[r²SCAN] Ta₅FeRu₄ [P4/mmm]: Ta-5d N(EF) per eV per Ta atom = 0.60, Fe-3d N(EF) per eV per Fe atom = 0.47, Ru-4d N(EF) per eV per Ru atom = 0.40
[r²SCAN] Sr2Pd6GeSb [C2/m]: Sr-4d N(EF) per eV per Sr atom = 0.19, Pd-4d N(EF) per eV per Pd atom = 0.28, Ge-4s N(EF) per eV per Ge atom = 0.016, Ge-4p N(EF) per eV per Ge atom = 0.63, Sb-5s N(EF) per eV per Sb atom = 0.030, Sb-5p N(EF) per eV per Sb atom = 0.72
[r²SCAN] La₆Ir₃Cu [P2₁/m]: La-5d N(EF) per eV per La atom = 0.67, La-4f N(EF) per eV per La atom = 0.064, Ir-5d N(EF) per eV per Ir atom = 0.10, Cu-3d N(EF) per eV per Cu atom = 0.051
[r²SCAN] Zr₂RhZn [Amm2]: Zr-4d N(EF) per eV per Zr atom = 0.98, Rh-4d N(EF) per eV per Rh atom = 0.27, Zn-3d N(EF) per eV per Zn atom = 0.021
[r²SCAN] ScPSe [P4/nmm]: Sc-3d N(EF) per eV per Sc atom = 0.13, P-3p N(EF) per eV per P atom = 0.22, Se-4p N(EF) per eV per Se atom = 0.45
[r²SCAN] NiIn₆ [P4/mmm]: Ni-3d N(EF) per eV per Ni atom = 0.57, In-5s N(EF) per eV per In atom = 0.12, In-5p N(EF) per eV per In atom = 0.33
[r²SCAN] ordered ZrTiSb₀.₅As₀.₅ [I4mm]: Zr-4d N(EF) per eV per Zr atom = 0.49, Ti-3d N(EF) per eV per Ti atom = 0.94, Sb-5s N(EF) per eV per Sb atom = 0.004, Sb-5p N(EF) per eV per Sb atom = 0.046, As-4s N(EF) per eV per As atom = 0.004, As-4p N(EF) per eV per As atom = 0.042
[r²SCAN] Na₂AgPbF₆ [R3]: Ag-4d N(EF) per eV per Ag atom = 0.68, Pb-6s N(EF) per eV per Pb atom = 0.68, Pb-6p N(EF) per eV per Pb atom = 0.034, F-2p N(EF) per eV per F atom = 0.21
[r²SCAN] NdCo₂B₂ [P2₁/c]: Nd-5d N(EF) per eV per Nd atom = 0.35, Co-3d N(EF) per eV per Co atom = 0.63, B-2p N(EF) per eV per B atom = 0.21
[r²SCAN] Ca₂IrPt₃Al₄ [P4̄m2]: Ca-3d N(EF) per eV per Ca atom = 0.28, Ir-5d N(EF) per eV per Ir atom = 0.22, Pt-5d N(EF) per eV per Pt atom = 0.16, Al-3p N(EF) per eV per Al atom = 0.38
[r²SCAN] Y₂Mo₃Ge₄ [Pnma]: Y-4d N(EF) per eV per Y atom = 0.23, Mo-4d N(EF) per eV per Mo atom = 0.60, Ge-4s N(EF) per eV per Ge atom = 0.007, Ge-4p N(EF) per eV per Ge atom = 0.071
[r²SCAN+U+rVV10] FrFe₂Br₈ [C2/m]: Fe-3d N(EF) per eV per Fe atom = 0.022, Br-4p N(EF) per eV per Br atom = 0.16
[r²SCAN] YRh3As [I4mm]: Y-4d N(EF) per eV per Y atom = 0.24, Rh-4d N(EF) per eV per Rh atom = 0.50, As-4s N(EF) per eV per As atom = 0.032, As-4p N(EF) per eV per As atom = 0.22
[r²SCAN] Sc₈AlC₄ [I4/m]: Sc-3d N(EF) per eV per Sc atom = 0.78, Al-3p N(EF) per eV per Al atom = 0.22, C-2p N(EF) per eV per C atom = 0.054
[r²SCAN] Ti₃PdPtIn₃ [P6̄]: Ti-3d N(EF) per eV per Ti atom = 0.65, Pd-4d N(EF) per eV per Pd atom = 0.21, Pt-5d N(EF) per eV per Pt atom = 0.24, In-5s N(EF) per eV per In atom = 0.029, In-5p N(EF) per eV per In atom = 0.11
[r²SCAN] Nd₃Ni₆Ga₂ [Im3̄m]: Nd-5d N(EF) per eV per Nd atom = 0.90, Ni-3d N(EF) per eV per Ni atom = 0.49, Ga-4s N(EF) per eV per Ga atom = 0.034, Ga-4p N(EF) per eV per Ga atom = 0.82
[r²SCAN] Al₂₃B₅₀ [P1̄]: Al-3p N(EF) per eV per Al atom = 0.046, B-2p N(EF) per eV per B atom = 0.075
[r²SCAN] VCu₄ZnAl₂ [P4/mmm]: V-3d N(EF) per eV per V atom = 0.96, Cu-3d N(EF) per eV per Cu atom = 0.073, Zn-3d N(EF) per eV per Zn atom = 0.006, Al-3p N(EF) per eV per Al atom = 0.23
[r²SCAN] RhCu₂ [P3̄m1]: Rh-4d N(EF) per eV per Rh atom = 1.07, Cu-3d N(EF) per eV per Cu atom = 0.13
[r²SCAN] Zr₃NbSn₂C₂ [P3m1]: Zr-4d N(EF) per eV per Zr atom = 0.56, Nb-4d N(EF) per eV per Nb atom = 1.30, Sn-5s N(EF) per eV per Sn atom = 0.026, Sn-5p N(EF) per eV per Sn atom = 0.25, C-2p N(EF) per eV per C atom = 0.068
[r²SCAN] Sr₂Cu₃Ge [Fmmm]: Sr-4d N(EF) per eV per Sr atom = 0.38, Cu-3d N(EF) per eV per Cu atom = 0.11, Ge-4s N(EF) per eV per Ge atom = 0.038, Ge-4p N(EF) per eV per Ge atom = 0.88
[r²SCAN] ZrPd5Al4 [P4/mmm]: Zr-4d N(EF) per eV per Zr atom = 1.44, Pd-4d N(EF) per eV per Pd atom = 0.22, Al-3p N(EF) per eV per Al atom = 0.27
[r²SCAN+rVV10] V2Se3S [P-6m2]: V-3d N(EF) per eV per V atom = 0.14, Se-4p N(EF) per eV per Se atom = 0.031, S-3p N(EF) per eV per S atom = 0.038
[r²SCAN] Fe₄RuIr₅ [P4/mmm]: Fe-3d N(EF) per eV per Fe atom = 0.41, Ru-4d N(EF) per eV per Ru atom = 1.00, Ir-5d N(EF) per eV per Ir atom = 0.56
[r²SCAN] LaMgAuZn₂ [Imm2]: La-5d N(EF) per eV per La atom = 1.13, La-4f N(EF) per eV per La atom = 0.13, Au-5d N(EF) per eV per Au atom = 0.065, Zn-3d N(EF) per eV per Zn atom = 0.007
[r²SCAN+rVV10] ordered Rb₀.₅K₀.₅PbBi [Imm2]: Pb-6s N(EF) per eV per Pb atom = 0.027, Pb-6p N(EF) per eV per Pb atom = 0.26, Bi-6s N(EF) per eV per Bi atom = 0.020, Bi-6p N(EF) per eV per Bi atom = 0.25
[r²SCAN] CaTa₃S₆ [P6₃/mcm]: Ca-3d N(EF) per eV per Ca atom = 0.11, Ta-5d N(EF) per eV per Ta atom = 0.84, S-3p N(EF) per eV per S atom = 0.085
[r²SCAN+rVV10] CdBiSb [P1]: Cd-4d N(EF) per eV per Cd atom = 0.011, Bi-6s N(EF) per eV per Bi atom = 0.035, Bi-6p N(EF) per eV per Bi atom = 0.52, Sb-5s N(EF) per eV per Sb atom = 0.036, Sb-5p N(EF) per eV per Sb atom = 0.45
[r²SCAN] Ba₂RhPd₃Sb₄ [P4̄m2]: Ba-5d N(EF) per eV per Ba atom = 0.48, Rh-4d N(EF) per eV per Rh atom = 1.04, Pd-4d N(EF) per eV per Pd atom = 0.31, Sb-5s N(EF) per eV per Sb atom = 0.054, Sb-5p N(EF) per eV per Sb atom = 0.51
[r²SCAN] Hf₂Au₈Al [Immm]: Hf-5d N(EF) per eV per Hf atom = 0.68, Au-5d N(EF) per eV per Au atom = 0.068, Al-3p N(EF) per eV per Al atom = 0.18
[r²SCAN] Pt6AuIn [P4/mmm]: Pt-5d N(EF) per eV per Pt atom = 1.06, Au-5d N(EF) per eV per Au atom = 0.24, In-5s N(EF) per eV per In atom = 0.13, In-5p N(EF) per eV per In atom = 0.10
[r²SCAN] LaCu2SbAs [P4/nmm]: As-4p N(EF) per eV per As atom = 0.35